Relaxed structures from a DFT study of Rh(CH2CHCH2)3 adsorbed on Rh(111) precovered with 3.8 I per nm²

They can include metastable forms and reference structures, such as a clean host or a free molecule. Learned potentials proposed many of the starting structures, and made any amorphous part.

A slab (C9H15I6Rh101), relaxed in rev-vdW-DF2 with the first 50 atoms held:
131
Lattice="13.4753 0 0 -6.7377 11.67 0 0 0 27.5" pbc="T T F"
Rh 0 1.556 6
Rh 2.695 1.556 6
Rh 5.39 1.556 6
Rh 8.085 1.556 6
Rh 10.78 1.556 6
Rh -1.347 3.89 6
Rh 1.348 3.89 6
Rh 4.043 3.89 6
Rh 6.738 3.89 6
Rh 9.433 3.89 6
Rh -2.695 6.224 6
Rh 0 6.224 6
Rh 2.695 6.224 6
Rh 5.39 6.224 6
Rh 8.085 6.224 6
Rh -4.043 8.558 6
Rh -1.347 8.558 6
Rh 1.348 8.558 6
Rh 4.043 8.558 6
Rh 6.738 8.558 6
Rh -5.39 10.892 6
Rh -2.695 10.892 6
Rh 0 10.892 6
Rh 2.695 10.892 6
Rh 5.39 10.892 6
Rh 1.348 0.778 8.2
Rh 4.043 0.778 8.2
Rh 6.738 0.778 8.2
Rh 9.433 0.778 8.2
Rh 12.128 0.778 8.2
Rh 0 3.112 8.2
Rh 2.695 3.112 8.2
Rh 5.39 3.112 8.2
Rh 8.085 3.112 8.2
Rh 10.78 3.112 8.2
Rh -1.347 5.446 8.2
Rh 1.348 5.446 8.2
Rh 4.043 5.446 8.2
Rh 6.738 5.446 8.2
Rh 9.433 5.446 8.2
Rh -2.695 7.78 8.2
Rh 0 7.78 8.2
Rh 2.695 7.78 8.2
Rh 5.39 7.78 8.2
Rh 8.085 7.78 8.2
Rh -4.043 10.114 8.2
Rh -1.347 10.114 8.2
Rh 1.348 10.114 8.2
Rh 4.043 10.114 8.2
Rh 6.738 10.114 8.2
Rh 8.09 0.003 10.348
Rh 2.694 0.004 10.369
Rh 5.38 0.001 10.359
Rh 10.788 0.004 10.367
Rh 1.342 2.336 10.359
Rh 4.038 2.337 10.368
Rh 6.754 2.329 10.384
Rh 9.434 2.334 10.398
Rh 12.12 2.32 10.385
Rh 0.001 4.669 10.371
Rh 2.693 4.668 10.381
Rh 5.387 4.668 10.352
Rh 8.084 4.66 10.368
Rh 10.782 4.661 10.35
Rh -4.044 7.007 10.372
Rh -1.351 6.992 10.374
Rh 1.351 6.999 10.354
Rh 4.042 7.002 10.382
Rh 6.743 6.998 10.389
Rh -2.692 9.335 10.353
Rh 0.008 9.332 10.355
Rh 2.694 9.342 10.382
Rh 5.386 9.335 10.356
Rh 8.081 9.335 10.369
Rh -6.736 11.669 10.395
Rh 5.384 1.534 12.505
Rh -1.356 3.896 12.513
Rh 6.734 3.879 12.55
Rh 9.438 3.88 12.539
Rh -2.653 6.247 12.544
Rh 8.068 6.249 12.545
Rh -4.035 8.544 12.538
Rh -1.339 8.569 12.509
Rh -5.404 10.903 12.54
Rh -0.01 10.889 12.501
Rh 2.666 10.882 12.506
Rh -0.026 1.549 12.57
Rh 2.714 1.565 12.563
Rh 8.071 1.56 12.614
Rh 10.783 1.568 12.63
Rh 1.335 3.898 12.551
Rh 4.034 3.882 12.551
Rh -0.025 6.218 12.561
Rh 2.69 6.227 12.554
Rh 5.385 6.229 12.554
Rh 6.736 8.546 12.56
Rh 1.332 8.588 12.576
Rh 4.025 8.564 12.556
Rh -2.647 10.915 12.556
Rh 5.385 10.91 12.56
H 2.469 11.449 14.625
I 9.494 5.518 14.747
I -3.94 10.08 14.738
C 9.251 0.881 14.754
H 7.036 1.147 14.827
C 10.568 1.486 14.755
I 1.302 2.374 14.764
I 5.339 4.652 14.768
I 1.312 6.985 14.755
I 5.357 9.325 14.774
C 8.023 1.621 14.864
H 11.386 0.843 15.099
H 10.622 2.513 15.132
H 8.058 2.69 15.075
H 0.382 10.572 15.225
H 2.47 9.651 16.236
C 0.542 10.628 16.312
H 5.638 0.344 16.652
C 1.715 10.102 16.886
Rh 8.427 0.649 16.951
C -0.286 11.456 17.125
H 8.853 3.485 17.287
H 10.282 2.38 17.689
C 9.201 2.55 17.728
H 1.742 9.796 17.933
H -0.431 11.22 18.183
C 8.422 1.878 18.691
H 7.437 2.257 18.975
H 9.902 0.333 19.132
C 8.835 0.563 19.053
H 1.448 11.626 19.687

A slab (C9H15I6Rh101), relaxed in rev-vdW-DF2 with the first 50 atoms held:
131
Lattice="13.4753 0 0 -6.7377 11.67 0 0 0 27.5" pbc="T T F"
Rh 0 1.556 6
Rh 2.695 1.556 6
Rh 5.39 1.556 6
Rh 8.085 1.556 6
Rh 10.78 1.556 6
Rh -1.347 3.89 6
Rh 1.348 3.89 6
Rh 4.043 3.89 6
Rh 6.738 3.89 6
Rh 9.433 3.89 6
Rh -2.695 6.224 6
Rh 0 6.224 6
Rh 2.695 6.224 6
Rh 5.39 6.224 6
Rh 8.085 6.224 6
Rh -4.043 8.558 6
Rh -1.347 8.558 6
Rh 1.348 8.558 6
Rh 4.043 8.558 6
Rh 6.738 8.558 6
Rh -5.39 10.892 6
Rh -2.695 10.892 6
Rh 0 10.892 6
Rh 2.695 10.892 6
Rh 5.39 10.892 6
Rh 1.348 0.778 8.2
Rh 4.043 0.778 8.2
Rh 6.738 0.778 8.2
Rh 9.433 0.778 8.2
Rh 12.128 0.778 8.2
Rh 0 3.112 8.2
Rh 2.695 3.112 8.2
Rh 5.39 3.112 8.2
Rh 8.085 3.112 8.2
Rh 10.78 3.112 8.2
Rh -1.347 5.446 8.2
Rh 1.348 5.446 8.2
Rh 4.043 5.446 8.2
Rh 6.738 5.446 8.2
Rh 9.433 5.446 8.2
Rh -2.695 7.78 8.2
Rh 0 7.78 8.2
Rh 2.695 7.78 8.2
Rh 5.39 7.78 8.2
Rh 8.085 7.78 8.2
Rh -4.043 10.114 8.2
Rh -1.347 10.114 8.2
Rh 1.348 10.114 8.2
Rh 4.043 10.114 8.2
Rh 6.738 10.114 8.2
Rh 2.687 0.008 10.385
Rh 13.474 -0.001 10.358
Rh 1.347 2.335 10.359
Rh 4.048 2.33 10.374
Rh 6.739 2.345 10.375
Rh 9.428 2.328 10.376
Rh 12.125 2.332 10.357
Rh -2.693 4.675 10.38
Rh -0.005 4.657 10.386
Rh 2.694 4.67 10.355
Rh 5.384 4.665 10.377
Rh 8.098 4.663 10.377
Rh -1.348 7.008 10.372
Rh 1.343 7.008 10.356
Rh 4.056 7.001 10.376
Rh 6.741 7.01 10.379
Rh 9.43 6.992 10.371
Rh -5.386 9.337 10.357
Rh -2.686 9.333 10.361
Rh -0.01 9.336 10.408
Rh 2.696 9.335 10.356
Rh 5.389 9.333 10.368
Rh -1.342 11.668 10.352
Rh 1.352 11.666 10.37
Rh 4.047 11.669 10.398
Rh 10.786 1.519 12.546
Rh -0.001 1.565 12.519
Rh 5.364 1.568 12.544
Rh 8.102 1.567 12.544
Rh 4.049 3.908 12.548
Rh 6.737 3.876 12.547
Rh 0.015 6.222 12.504
Rh 2.682 6.229 12.512
Rh 8.114 6.245 12.548
Rh -4.049 8.571 12.492
Rh -2.706 10.895 12.507
Rh -0.021 10.873 12.544
Rh 5.381 10.917 12.547
Rh 2.692 1.521 12.558
Rh -1.315 3.91 12.559
Rh 1.312 3.923 12.56
Rh 9.421 3.904 12.557
Rh -2.692 6.242 12.588
Rh 5.35 6.243 12.557
Rh 1.335 8.538 12.557
Rh 4.045 8.537 12.555
Rh 6.744 8.546 12.55
Rh -5.349 10.915 12.555
Rh 2.702 10.897 12.564
Rh -1.357 8.568 12.695
I 2.658 3.13 14.737
I 6.716 5.466 14.747
C -2.641 6.608 14.737
C -2.348 8.031 14.744
I 6.701 0.85 14.756
I 10.799 3.002 14.76
I 2.729 9.297 14.773
I 6.814 10.14 14.751
H -1.823 5.893 14.895
H -0.123 8.03 14.888
C -1.043 8.614 14.914
H -3.21 8.704 14.857
H 9.834 6.301 15.052
H -0.953 9.668 15.182
H -0.191 5.236 15.946
H 1.091 6.529 16.247
C 0.158 6.062 16.573
Rh -1.657 7.374 16.851
H -2.81 9.881 16.894
H -4.479 8.028 16.951
C -3.636 8.015 17.646
C -2.703 9.069 17.62
H -2.022 4.896 17.746
C -0.248 6.164 17.915
H -0.686 9.647 18.199
C -1.566 5.747 18.26
C -1.479 8.909 18.34
H -3.767 7.404 18.54
H 0.355 6.729 18.629
H -1.928 5.923 19.276
H -1.49 8.42 19.319

A slab (C9H15I6Rh101), relaxed in rev-vdW-DF2 with the first 50 atoms held:
131
Lattice="13.4753 0 0 -6.7377 11.67 0 0 0 27.5" pbc="T T F"
Rh 0 1.556 6
Rh 2.695 1.556 6
Rh 5.39 1.556 6
Rh 8.085 1.556 6
Rh 10.78 1.556 6
Rh -1.347 3.89 6
Rh 1.348 3.89 6
Rh 4.043 3.89 6
Rh 6.738 3.89 6
Rh 9.433 3.89 6
Rh -2.695 6.224 6
Rh 0 6.224 6
Rh 2.695 6.224 6
Rh 5.39 6.224 6
Rh 8.085 6.224 6
Rh -4.043 8.558 6
Rh -1.347 8.558 6
Rh 1.348 8.558 6
Rh 4.043 8.558 6
Rh 6.738 8.558 6
Rh -5.39 10.892 6
Rh -2.695 10.892 6
Rh 0 10.892 6
Rh 2.695 10.892 6
Rh 5.39 10.892 6
Rh 1.348 0.778 8.2
Rh 4.043 0.778 8.2
Rh 6.738 0.778 8.2
Rh 9.433 0.778 8.2
Rh 12.128 0.778 8.2
Rh 0 3.112 8.2
Rh 2.695 3.112 8.2
Rh 5.39 3.112 8.2
Rh 8.085 3.112 8.2
Rh 10.78 3.112 8.2
Rh -1.347 5.446 8.2
Rh 1.348 5.446 8.2
Rh 4.043 5.446 8.2
Rh 6.738 5.446 8.2
Rh 9.433 5.446 8.2
Rh -2.695 7.78 8.2
Rh 0 7.78 8.2
Rh 2.695 7.78 8.2
Rh 5.39 7.78 8.2
Rh 8.085 7.78 8.2
Rh -4.043 10.114 8.2
Rh -1.347 10.114 8.2
Rh 1.348 10.114 8.2
Rh 4.043 10.114 8.2
Rh 6.738 10.114 8.2
Rh 1.349 11.669 10.346
Rh 2.697 0 10.367
Rh 5.383 0.006 10.351
Rh 10.789 0.003 10.363
Rh 13.471 0 10.367
Rh 1.343 2.344 10.381
Rh 4.032 2.336 10.375
Rh 6.756 2.328 10.385
Rh 9.434 2.331 10.396
Rh 12.124 2.321 10.393
Rh 0 4.667 10.36
Rh 2.696 4.665 10.371
Rh 5.391 4.668 10.356
Rh 8.084 4.66 10.368
Rh 10.78 4.665 10.351
Rh -4.045 7.005 10.366
Rh -1.349 6.998 10.392
Rh 1.349 6.998 10.355
Rh 4.038 6.998 10.393
Rh 6.744 6.998 10.392
Rh -5.391 9.342 10.394
Rh -2.694 9.335 10.356
Rh -0.002 9.328 10.356
Rh 2.703 9.34 10.373
Rh 5.392 9.332 10.357
Rh 5.387 1.535 12.504
Rh -1.353 3.884 12.519
Rh 6.739 3.877 12.55
Rh 9.436 3.874 12.537
Rh -2.66 6.228 12.537
Rh -0.029 6.25 12.548
Rh 1.342 8.581 12.519
Rh -5.392 10.88 12.538
Rh 0 10.894 12.492
Rh 2.668 10.871 12.502
Rh 5.376 10.896 12.549
Rh -0.037 1.578 12.557
Rh 2.733 1.575 12.553
Rh 8.07 1.555 12.616
Rh 10.79 1.562 12.621
Rh 1.34 3.877 12.553
Rh 4.036 3.873 12.559
Rh 5.385 6.226 12.559
Rh 8.07 6.247 12.551
Rh 2.702 6.255 12.552
Rh 6.752 8.55 12.567
Rh -4.055 8.568 12.558
Rh -1.319 8.561 12.567
Rh 4.011 8.557 12.574
Rh -2.673 10.911 12.564
H 2.524 11.389 14.572
C 9.291 0.823 14.724
I 1.353 0.857 14.74
C 10.598 1.446 14.743
I 1.272 5.498 14.742
H 7.075 1.055 14.843
I 5.376 4.624 14.768
I 9.486 5.452 14.751
I -2.67 9.349 14.761
I 5.389 9.275 14.771
C 8.055 1.541 14.874
H 11.425 0.808 15.075
H 10.636 2.466 15.14
H 8.081 2.6 15.131
H 0.402 10.502 15.152
H 2.487 9.45 15.972
C 0.612 10.483 16.232
H 5.761 0.209 16.745
C 1.797 9.89 16.698
Rh 8.555 0.452 16.908
C -0.153 11.277 17.138
H 8.936 3.269 17.402
H 10.41 2.182 17.666
H 1.886 9.532 17.724
C 9.328 2.317 17.764
H -0.252 10.973 18.183
C 8.613 1.565 18.717
H 10.146 0.031 18.987
C 9.072 0.241 18.975
H 7.636 1.9 19.075
H 1.73 11.249 19.6

A slab (C9H15I6Rh101), relaxed in rev-vdW-DF2 with the first 50 atoms held:
131
Lattice="13.4753 0 0 -6.7377 11.67 0 0 0 27.5" pbc="T T F"
Rh 0 1.556 6
Rh 2.695 1.556 6
Rh 5.39 1.556 6
Rh 8.085 1.556 6
Rh 10.78 1.556 6
Rh -1.347 3.89 6
Rh 1.348 3.89 6
Rh 4.043 3.89 6
Rh 6.738 3.89 6
Rh 9.433 3.89 6
Rh -2.695 6.224 6
Rh 0 6.224 6
Rh 2.695 6.224 6
Rh 5.39 6.224 6
Rh 8.085 6.224 6
Rh -4.043 8.558 6
Rh -1.347 8.558 6
Rh 1.348 8.558 6
Rh 4.043 8.558 6
Rh 6.738 8.558 6
Rh -5.39 10.892 6
Rh -2.695 10.892 6
Rh 0 10.892 6
Rh 2.695 10.892 6
Rh 5.39 10.892 6
Rh 1.348 0.778 8.2
Rh 4.043 0.778 8.2
Rh 6.738 0.778 8.2
Rh 9.433 0.778 8.2
Rh 12.128 0.778 8.2
Rh 0 3.112 8.2
Rh 2.695 3.112 8.2
Rh 5.39 3.112 8.2
Rh 8.085 3.112 8.2
Rh 10.78 3.112 8.2
Rh -1.347 5.446 8.2
Rh 1.348 5.446 8.2
Rh 4.043 5.446 8.2
Rh 6.738 5.446 8.2
Rh 9.433 5.446 8.2
Rh -2.695 7.78 8.2
Rh 0 7.78 8.2
Rh 2.695 7.78 8.2
Rh 5.39 7.78 8.2
Rh 8.085 7.78 8.2
Rh -4.043 10.114 8.2
Rh -1.347 10.114 8.2
Rh 1.348 10.114 8.2
Rh 4.043 10.114 8.2
Rh 6.738 10.114 8.2
Rh -0.001 0.012 10.377
Rh 5.39 0.003 10.353
Rh 8.081 0.005 10.353
Rh 10.79 0 10.366
Rh 1.354 2.333 10.372
Rh 4.047 2.333 10.358
Rh 6.747 2.329 10.416
Rh 9.431 2.332 10.375
Rh 12.119 2.33 10.382
Rh -2.682 4.67 10.39
Rh 0 4.672 10.37
Rh 2.69 4.669 10.38
Rh 5.394 4.665 10.358
Rh 8.086 4.663 10.355
Rh -1.344 6.995 10.37
Rh 1.349 7.001 10.358
Rh 4.049 6.991 10.375
Rh 6.739 7.008 10.375
Rh 9.427 6.993 10.378
Rh -5.382 9.331 10.375
Rh -2.692 9.342 10.377
Rh -0.004 9.325 10.379
Rh 2.692 9.341 10.363
Rh 5.389 9.336 10.355
Rh -4.052 11.664 10.374
Rh -0.007 1.54 12.548
Rh 2.678 1.573 12.542
Rh 5.412 1.57 12.549
Rh 1.388 3.901 12.538
Rh 4.038 3.9 12.518
Rh 9.436 3.896 12.511
Rh 6.726 8.535 12.544
Rh -4.064 8.567 12.545
Rh 4.033 8.563 12.51
Rh -5.378 10.902 12.546
Rh -2.689 10.877 12.548
Rh 0 10.883 12.505
Rh 2.684 10.863 12.493
Rh 5.349 10.901 12.546
Rh 10.765 1.556 12.59
Rh -1.38 3.907 12.567
Rh 6.737 3.863 12.553
Rh -2.699 6.183 12.564
Rh 0 6.232 12.56
Rh 2.716 6.213 12.566
Rh 5.352 6.246 12.552
Rh 8.098 6.224 12.55
Rh -1.326 8.587 12.552
Rh 1.347 8.592 12.572
Rh 8.069 1.552 12.663
H 2.35 11.419 14.597
C 9.133 0.852 14.673
I 0.081 3.135 14.748
I -2.735 7.781 14.74
I 6.697 10.098 14.75
I 3.997 0.781 14.755
C 10.451 1.442 14.764
I 6.692 5.47 14.75
I 1.454 7.075 14.769
C 7.902 1.549 14.932
H 11.29 0.792 15.029
H 10.534 2.501 15.014
H 6.971 0.999 15.071
H 7.874 2.627 15.085
H 0.907 10.558 16.149
H 3.352 10.079 16.252
H 10.262 3.562 16.823
Rh 9.15 1.083 16.911
C 1.482 10.829 17.042
H 8.474 3.916 17.127
C 2.863 10.569 17.098
C 9.334 3.274 17.323
H 6.616 0.355 17.901
C 7.65 0.023 18.027
H 3.381 10.495 18.055
H 11.39 1.698 18.201
C 9.376 2.498 18.497
C 10.396 1.513 18.621
H 1.259 11.632 19.063
H 8.535 2.511 19.194
H 10.371 0.826 19.47

A slab (C9H15I6Rh101), relaxed in rev-vdW-DF2 with the first 50 atoms held:
131
Lattice="13.4753 0 0 -6.7377 11.67 0 0 0 27.5" pbc="T T F"
Rh 0 1.556 6
Rh 2.695 1.556 6
Rh 5.39 1.556 6
Rh 8.085 1.556 6
Rh 10.78 1.556 6
Rh -1.347 3.89 6
Rh 1.348 3.89 6
Rh 4.043 3.89 6
Rh 6.738 3.89 6
Rh 9.433 3.89 6
Rh -2.695 6.224 6
Rh 0 6.224 6
Rh 2.695 6.224 6
Rh 5.39 6.224 6
Rh 8.085 6.224 6
Rh -4.043 8.558 6
Rh -1.347 8.558 6
Rh 1.348 8.558 6
Rh 4.043 8.558 6
Rh 6.738 8.558 6
Rh -5.39 10.892 6
Rh -2.695 10.892 6
Rh 0 10.892 6
Rh 2.695 10.892 6
Rh 5.39 10.892 6
Rh 1.348 0.778 8.2
Rh 4.043 0.778 8.2
Rh 6.738 0.778 8.2
Rh 9.433 0.778 8.2
Rh 12.128 0.778 8.2
Rh 0 3.112 8.2
Rh 2.695 3.112 8.2
Rh 5.39 3.112 8.2
Rh 8.085 3.112 8.2
Rh 10.78 3.112 8.2
Rh -1.347 5.446 8.2
Rh 1.348 5.446 8.2
Rh 4.043 5.446 8.2
Rh 6.738 5.446 8.2
Rh 9.433 5.446 8.2
Rh -2.695 7.78 8.2
Rh 0 7.78 8.2
Rh 2.695 7.78 8.2
Rh 5.39 7.78 8.2
Rh 8.085 7.78 8.2
Rh -4.043 10.114 8.2
Rh -1.347 10.114 8.2
Rh 1.348 10.114 8.2
Rh 4.043 10.114 8.2
Rh 6.738 10.114 8.2
Rh 2.693 0.007 10.38
Rh -1.347 2.346 10.374
Rh 1.349 2.333 10.363
Rh 4.049 2.329 10.379
Rh 6.738 2.34 10.381
Rh 9.421 2.328 10.371
Rh -2.696 4.67 10.36
Rh 0.006 4.667 10.376
Rh 2.697 4.665 10.36
Rh 5.384 4.664 10.378
Rh 8.084 4.672 10.359
Rh -4.044 7.003 10.403
Rh -1.348 7.001 10.358
Rh 1.343 6.999 10.369
Rh 4.051 7.001 10.384
Rh 6.741 7.001 10.362
Rh -5.388 9.334 10.362
Rh -2.699 9.335 10.359
Rh -0.001 9.348 10.369
Rh 2.7 9.334 10.359
Rh 5.391 9.333 10.36
Rh -1.354 11.666 10.381
Rh 1.356 11.664 10.381
Rh 4.046 11.667 10.363
Rh 6.735 11.66 10.392
Rh -0.028 1.551 12.529
Rh 5.371 1.565 12.548
Rh 10.78 1.578 12.523
Rh 1.32 3.903 12.55
Rh 9.438 3.871 12.527
Rh 2.687 6.244 12.52
Rh 1.331 8.549 12.52
Rh 4.037 8.511 12.546
Rh -1.33 8.567 12.522
Rh 6.732 8.561 12.521
Rh 2.684 1.537 12.554
Rh 8.131 1.576 12.565
Rh -1.352 3.856 12.564
Rh 4.056 3.906 12.551
Rh 6.747 3.874 12.553
Rh -2.722 6.241 12.552
Rh 5.354 6.242 12.561
Rh 8.118 6.239 12.558
Rh 0.043 6.255 12.554
Rh -4.042 8.523 12.558
Rh 0.004 10.842 12.562
Rh -5.43 10.914 12.564
Rh -2.68 10.891 12.554
Rh 2.683 10.899 12.557
Rh 5.416 10.911 12.562
I 6.726 0.778 14.716
I 2.679 3.136 14.737
I -1.328 5.54 14.705
I 6.74 5.47 14.73
I 4.042 10.015 14.722
I -4.076 10.101 14.732
H -0.593 2.564 15.328
H 11.805 1.079 15.439
H 9.959 3.4 15.579
C -1.038 1.797 15.966
H 9.746 0.902 16.118
C 9.702 3.578 16.628
H 9.504 4.619 16.896
C 9.537 1.209 17.145
C -0.389 1.444 17.172
C 9.136 2.542 17.398
H 0.511 1.991 17.477
H 9.203 0.414 17.815
Rh 11.278 2.439 17.759
H 5.076 11.442 17.756
H -0.138 4.468 17.91
C 12.44 0.594 18.106
H -1.851 5.109 18.143
H 8.554 2.778 18.293
C -1.14 4.298 18.311
H 12.892 0.446 19.089
C -1.305 3.436 19.423
H -0.442 2.893 19.822
C 10.864 3.089 19.846
H 10.065 3.83 19.776
H 10.738 2.337 20.628

A slab (C9H15I6Rh101), relaxed in rev-vdW-DF2 with the first 50 atoms held:
131
Lattice="13.4753 0 0 -6.7377 11.67 0 0 0 27.5" pbc="T T F"
Rh 0 1.556 6
Rh 2.695 1.556 6
Rh 5.39 1.556 6
Rh 8.085 1.556 6
Rh 10.78 1.556 6
Rh -1.347 3.89 6
Rh 1.348 3.89 6
Rh 4.043 3.89 6
Rh 6.738 3.89 6
Rh 9.433 3.89 6
Rh -2.695 6.224 6
Rh 0 6.224 6
Rh 2.695 6.224 6
Rh 5.39 6.224 6
Rh 8.085 6.224 6
Rh -4.043 8.558 6
Rh -1.347 8.558 6
Rh 1.348 8.558 6
Rh 4.043 8.558 6
Rh 6.738 8.558 6
Rh -5.39 10.892 6
Rh -2.695 10.892 6
Rh 0 10.892 6
Rh 2.695 10.892 6
Rh 5.39 10.892 6
Rh 1.348 0.778 8.2
Rh 4.043 0.778 8.2
Rh 6.738 0.778 8.2
Rh 9.433 0.778 8.2
Rh 12.128 0.778 8.2
Rh 0 3.112 8.2
Rh 2.695 3.112 8.2
Rh 5.39 3.112 8.2
Rh 8.085 3.112 8.2
Rh 10.78 3.112 8.2
Rh -1.347 5.446 8.2
Rh 1.348 5.446 8.2
Rh 4.043 5.446 8.2
Rh 6.738 5.446 8.2
Rh 9.433 5.446 8.2
Rh -2.695 7.78 8.2
Rh 0 7.78 8.2
Rh 2.695 7.78 8.2
Rh 5.39 7.78 8.2
Rh 8.085 7.78 8.2
Rh -4.043 10.114 8.2
Rh -1.347 10.114 8.2
Rh 1.348 10.114 8.2
Rh 4.043 10.114 8.2
Rh 6.738 10.114 8.2
Rh 4.043 2.335 10.348
Rh 0.003 0 10.37
Rh 2.685 0.004 10.367
Rh 5.394 0.007 10.381
Rh 10.787 0.01 10.393
Rh -1.339 2.333 10.374
Rh 1.343 2.341 10.355
Rh 6.746 2.336 10.361
Rh 9.433 2.334 10.368
Rh -2.692 4.672 10.37
Rh 0.005 4.656 10.413
Rh 2.687 4.665 10.407
Rh 5.387 4.671 10.361
Rh 8.084 4.665 10.384
Rh -4.04 6.996 10.367
Rh -1.342 7 10.358
Rh 1.346 6.994 10.365
Rh 4.043 6.993 10.367
Rh 6.742 7.006 10.355
Rh -5.394 9.341 10.371
Rh -2.692 9.333 10.353
Rh 0.005 9.334 10.391
Rh 2.7 9.338 10.365
Rh 5.393 9.332 10.384
Rh 1.349 11.667 10.356
Rh 2.703 1.527 12.491
Rh 5.37 1.526 12.546
Rh 8.082 1.553 12.55
Rh -1.338 3.895 12.543
Rh 4.033 3.908 12.533
Rh 6.765 3.89 12.528
Rh 9.399 3.914 12.536
Rh 2.697 6.198 12.548
Rh 5.387 6.228 12.54
Rh 8.112 6.224 12.545
Rh -4.047 8.588 12.503
Rh 1.33 8.569 12.534
Rh 4.068 8.588 12.544
Rh -2.716 10.891 12.516
Rh 5.405 10.89 12.529
Rh 10.797 1.531 12.556
Rh 0.011 1.563 12.57
Rh -2.713 6.244 12.557
Rh -0.007 6.217 12.565
Rh -1.361 8.592 12.563
Rh 6.749 8.583 12.584
Rh -5.374 10.874 12.623
Rh -0.03 10.886 12.566
Rh 2.721 10.902 12.566
Rh 1.363 3.887 12.724
H 0.491 0.587 14.247
H 2.575 2.2 14.625
C 1.551 2.608 14.618
C 0.458 1.671 14.7
I 5.414 3.128 14.738
I 6.796 6.891 14.734
I 2.706 7.771 14.733
I 10.618 3.193 14.754
I -1.427 7.093 14.766
I 1.317 11.623 14.76
C 1.412 4.004 14.861
H -3.091 10.311 14.928
H -0.451 2.007 15.197
H 0.455 4.375 15.24
H 2.291 4.568 15.181
H 5.205 9.825 15.159
Rh -5.654 11.236 15.591
H 3.657 0.95 15.808
H -4.6 8.611 15.947
C -3.624 10.54 15.863
H 11.934 0.455 16.041
C 5.865 10.085 15.989
C 3.083 0.191 16.342
C -4.514 9.588 16.428
C 5.852 11.382 16.505
H 6.254 9.253 16.577
C 0.114 0.111 17.442
H 2.885 0.4 17.396
H -4.7 9.593 17.507
H 0.169 1.161 17.74
H -6.275 11.069 18.195
